Computed values

Q: What does PBEsol + dilute-defect thermodynamics give for a V_Re center in AlRe2 in No. 139 (remark: not checked against measurements)?
A: The effective defect formation energy in the stoichiometric compound at low temperature is 2.74 eV.